First-principles data

r2SCAN meta-GGA run on LaRuSi3 (space group I4mm) finished: spread of the superconducting gap over the Fermi surface in r2SCAN = 46 %, coherence length without defects in r2SCAN = 512 nm, London penetration depth without defects in r2SCAN = 56 nm, product of λ and the phonons' mean square energy in r2SCAN = 298 meV², logarithmic mean energy of the phonons that couple in r2SCAN = 21.1 meV
r2SCAN meta-GGA run on DyRh3B2 (space group P6/mmm) finished: spread of the superconducting gap over the Fermi surface in r2SCAN = 94 %, coherence length without defects in r2SCAN = 99 nm, London penetration depth without defects in r2SCAN = 53 nm, product of λ and the phonons' mean square energy in r2SCAN = 429 meV², logarithmic mean energy of the phonons that couple in r2SCAN = 12.9 meV
r2SCAN meta-GGA run on MgPdH (space group P4/mmm) finished: spread of the superconducting gap over the Fermi surface in r2SCAN = 125 %, coherence length without defects in r2SCAN = 886 nm, London penetration depth without defects in r2SCAN = 34 nm, product of λ and the phonons' mean square energy in r2SCAN = 1851 meV², logarithmic mean energy of the phonons that couple = 32.4 meV
r2SCAN meta-GGA run on Sr2Rh5B4 (space group Fmmm) finished: spread of the superconducting gap over the Fermi surface in r2SCAN = 100 %, coherence length without defects in r2SCAN = 46 nm, London penetration depth without defects in r2SCAN = 76 nm, product of λ and the phonons' mean square energy in r2SCAN = 990 meV², logarithmic mean energy of the phonons that couple in r2SCAN = 28.6 meV